Simulation summary

PET-OMat-S (machine-learned potential) predicts that monoclinic WV₃O₈ in P2/m (remark: doubtful: it relaxed to a cell whose proportions differ from the given one's by over 8%) has a compression modulus of 194 GPa. SevenNet-0 (machine-learned potential) predicts that tetragonal WCo₄Ti₅ in P4/mmm has a compression modulus of 178 GPa. MACE-MPA-0 (machine-learned potential) predicts that orthorhombic AuAlO₂ in Pna2₁ has a compression modulus of 103 GPa. HSE predicts that rhombohedral LaTlSeTe in R3m has a compression modulus of 30 GPa. SevenNet-l3i5 (machine-learned potential) predicts that tetragonal Na₄WO₅ in I4 has a compression modulus of 41 GPa. SevenNet-0 (machine-learned potential) gives hexagonal Zr₃IrCoNiAl₃ in P6̄ a compression modulus of 130 GPa. MACE-MPA-0 (machine-learned potential) predicts that tetragonal Ta₃Hf₄ in I4/mmm has a compression modulus of 126 GPa. HSE gives CsRb3P2I10 in Pmm2 a compression modulus of 8 GPa. r²SCAN predicts that rhombohedral RbNa₂Cu₃P₂ in R3̄m has a compression modulus of 35 GPa. DFT-LDA predicts that cubic copper(II) bromide in Pa3̄ (remark: doubtful) has a compression modulus of 72 GPa. PET-OMat-S (machine-learned potential) gives cubic Na₃ReH₆ in Fm3̄m a compression modulus of 40 GPa. GGA-PBEsol gives tetragonal NaMg₂AlSe₄ in I4̄2m a compression modulus of 39 GPa. MACE-MPA-0 (machine-learned potential) gives tetragonal Ba₂HfTaO₆ in P4/mmm a compression modulus of 153 GPa. PET-OMat-S (machine-learned potential) predicts that Co2NiCu in P21/m has a compression modulus of 183 GPa. SevenNet-l3i5 (machine-learned potential) gives tetragonal YLu₂As₃ in I4/mmm a compression modulus of 80 GPa. SevenNet-l3i5 (machine-learned potential) gives rhombohedral Sr₃In₄O₉ in R32 a compression modulus of 112 GPa. MACE-MPA-0 (machine-learned potential) predicts that trigonal Pt₃CuAl₂ in P3m1 (in the unit cell of Ni₃CuAl₂) has a compression modulus of 460 GPa. PET-OMat-S (machine-learned potential) predicts that Mg6TeSe5 in C2/m has a compression modulus of 56 GPa. GGA-PBEsol predicts that rhombohedral Nb₂NiAl₃ in R3̄m has a compression modulus of 168 GPa. GFN1-xTB (tight binding) predicts that cubic Cu₇Sb in Fm3̄m has a compression modulus of 98 GPa. GGA-PBEsol predicts that orthorhombic SnVF₅ in Immm (FM state) has a compression modulus of 77 GPa. MACE-MPA-0 (machine-learned potential) predicts that AgCu3Sn3 in I4mm has a compression modulus of 54 GPa. PET-OMat-S (machine-learned potential) gives tetragonal CrV₂CN₂ in I4/mmm (remark: not the ground state) a compression modulus of 265 GPa. HSE gives rhombohedral LuBiO₃ in R3c a compression modulus of 38 GPa.